- Co2TaZn (Fm-3m): r²SCAN calculated electronic band gap 0.00 eV
- NaBaAgGeS4 (I-4): HSE calculated electronic band gap 2.71 eV
- Ba3Sb4Se9 (P21/c): HSE calculated electronic band gap 1.43 eV
- InO9W3 (P6mm): HSE calculated electronic band gap 0.00 eV
- At2Pb (R-3m): HSE calculated electronic band gap 2.11 eV
- FeIrS4 (P21/c): HSE calculated electronic band gap 0.00 eV
- MgO8S2Sr (R-3): HSE calculated electronic band gap 8.22 eV
- GeMoO4 (I41md): GW (G₀W₀@HSE06) calculated electronic band gap 0.86 eV
- MgNOSc (P4/mmm): HSE calculated electronic band gap 2.01 eV
- G-type O7Pr2Si2: r²SCAN (remark: 4f levels left out) calculated electronic band gap 5.76 eV
- LiMnNaSe2 (P3m1): HSE calculated electronic band gap 3.13 eV
- Ca2NiPt3Sb4 (P-4m2): HSE calculated electronic band gap 0.00 eV
- C5H8AgBrN2 (C2/c): HSE calculated electronic band gap 4.03 eV
- Cl16Ga4Hg11P4 (C2/m): HSE calculated electronic band gap 2.71 eV
- BrGa3I2 (Cmcm): r2SCAN+rVV10 calculated electronic band gap 0.87 eV
- K3V2Cl9 (P63/mmc): r2SCAN+U+rVV10 calculated electronic band gap 0.93 eV